DFT results

At the RPBE//rev-vdW-DF2 level, SiCH3* → CH3* + Si* on Ti5Si3(0001) (Si/Ti-terminated) (remark: the program warned about an electronic state; the barrier may be too low, as DFT didn't follow the whole path) shows a forward barrier E_a,fwd, referenced to the adsorbed reactant of 1.07 eV.

According to r2SCAN+rVV10//rev-vdW-DF2, the reaction MoO(acac)* → Mo(acac)* + O* on Mo(321) (acac: acetylacetonate) (remark: the same calculation in rev-vdW-DF2 missed its lab check) has a forward barrier E_a,fwd, referenced to the adsorbed reactant of 0.97 eV.

According to RPBE//rev-vdW-DF2, the surface step Co(CO)3(NO)(ads) → Co(CO)2(NO)(ads) + CO(ads) on Al/Co-terminated CoAl(110) with a preadsorbed CH3 coverage of 4.4 nm⁻² (supercell area of 0.91 nm²) (remark: the layer rearranges into a higher form than its reference, and a lower one may exist; the saddle has no imaginary mode on a rigid slab; further bonds break past the saddle; the top lies below the separated reactants or products) has a forward barrier E_a,fwd, referenced to the adsorbed reactant of -0.02 eV.

At the r2SCAN+rVV10//rev-vdW-DF2 level, the reaction Ni(dmap)2* → Ni(dmap)* + dmap* on Ni/Si-terminated NiSi(111) precovered with 3.9 CH3 per nm² (1.54 nm² cell, dmap: 1-dimethylamino-2-propoxide) (remark: the same calculation in rev-vdW-DF2 missed its lab check on clean surfaces' barriers; a bond is so stretched that an adsorbate may be little more than its pieces; the barrier may be far too high, as the path may not begin at the reactant's lowest pose; the saddle has no imaginary mode on a rigid slab; the layer rearranges into a higher form than its reference, and a lower one may exist; DFT didn't follow the whole path) shows a forward barrier E_a,fwd, referenced to the adsorbed reactant of 2.46 eV.

At the optB88-vdW//rev-vdW-DF2 level, the elementary step *Al(Me-amd)I2 → *Al(Me-amd)I + *I on IrAl(110) (Al/Ir-terminated) (Me-amd: N,N'-dimethylacetamidinate) (remark: the same calculation in rev-vdW-DF2 missed its lab check; an adsorbate has partly split; the barrier may be too low, as DFT didn't follow the whole path) shows a forward barrier E_a,fwd, referenced to the adsorbed reactant of 0.09 eV.

According to RPBE//rev-vdW-DF2, Rh(CH2CHCH2)3* dissociation to Rh(CH2CHCH2)2(CH2CHCH)* + H* on H/Rh(111) with an initial coverage of 5.1 H atoms/nm² (supercell area of 1.57 nm²) (remark: the barrier may be far too high, as the path may not begin at the reactant's lowest pose; the barrier may be too low, as DFT didn't follow the whole path; the reactant is unbound in this method, so this means little) has a forward barrier E_a,fwd, referenced to the adsorbed reactant of 0.37 eV.

At the r2SCAN+rVV10//rev-vdW-DF2 level, the reaction Ir(EtCp)(CO)2* → Ir(CO)2* + (EtCp)* on Ir(111) (remark: the same calculation in rev-vdW-DF2 missed its lab check; an adsorbate's ring lies on the surface, and has nearly left its metal) shows a forward barrier E_a,fwd, referenced to the adsorbed reactant of 0.41 eV.

According to RPBE//rev-vdW-DF2, the reaction Mo((CH3)3CN)2(N(CH3)2)2* → Mo((CH3)3CN)2(CH3NCH2)(N(CH3)2)* + H* on Si-terminated tetragonal MoSi2(112) precovered with 1.8 (CH3)3CN per nm² (1.65 nm² cell) (remark: the surface itself rearranges; the barrier may be far too high, as the path may not begin at the reactant's lowest pose; only an estimate, as no saddle converged; the reactant is unbound in this method, so this means little) has a forward barrier E_a,fwd, referenced to the adsorbed reactant of 0.76 eV.

At the RPBE//rev-vdW-DF2 level, the surface reaction Al(CH3)2Cl_ad → Al(CH3)2_ad + Cl_ad on Al-terminated Al3Ta(110) in the presence of 5.7 coadsorbed I per nm² (supercell area of 1.4 nm²) (remark: the layer rearranges into a higher form than its reference, and a lower one may exist) shows a forward barrier E_a,fwd, referenced to the adsorbed reactant of 0.66 eV.

At the optB88-vdW//rev-vdW-DF2 level, the reaction cyclo[CH2CHCHCHCHCH]* → C6H6* + H* on Al/Ru-terminated RuAl(110) (remark: the same calculation in rev-vdW-DF2 missed its lab check) shows a forward barrier E_a,fwd, referenced to the adsorbed reactant of 0.67 eV.

At the RPBE//rev-vdW-DF2 level, the reaction Ru(CH3)Cp(CO)2* → Ru(CH3)(CO)2* + (Cp)* on Ru(0001) precovered with 7.5 CO per nm² (supercell area of 1.59 nm²) (remark: the barrier may be too high, as the path starts above the reactants' lowest state; the path may rise further; only an estimate, as no saddle converged; the reactant is unbound in this method, so this means little) shows a forward barrier E_a,fwd, referenced to the adsorbed reactant of 1.86 eV.

According to rev-vdW-DF2, the surface reaction SiF4* → SiF3* + F* on CsCl-type RuSi (110), Ru/Si-terminated, carrying 3.1 Cl per nm² beforehand (supercell area of 0.97 nm²) (remark: this method missed its lab check on clean surfaces' barriers; DFT didn't follow the whole path) has a forward barrier E_a,fwd, referenced to the adsorbed reactant of 0.84 eV, a reverse barrier height, E_b,rev, from products at infinite separation on the surface of 1.24 eV and a transition-state energy referenced to the vapor-phase reactant of 0.59 eV.